Calculated properties

## TeSe2, Bi_Te defect in a sheet, 1/12 substitution
WC results
remark: doubtful: the cells may differ in a second way, such as a distortion that only some of them made, so their differences needn't come from the stated change
E_vac − E_VBM: 5.18 eV

## (001) VGe2O6 surface (C2/c), film thickness 10.4 Å
HSE12s results
remark: doubtful: this k-mesh is coarse for a metal
work function Φ: 6.75 eV

## ε-In2S3, Ni_In defect, 1/12 substitution
DFT-HSE06 results
remark: doubtful: it includes the strain energy of another functional's geometry
energy of substitution: 1.55 eV

## GeSi3 (Pmm2), V_Si (q = 0) defect (next to 1 Ge and 3 Si), calculated in a cell of 32 atoms
DFT-HSE06 results
calculated energy gap between occupied and unoccupied states: 0.000 eV
M_tot per cell: 1.998 Bohr magnetons
highest spin moment of any atom: 0.217 Bohr magnetons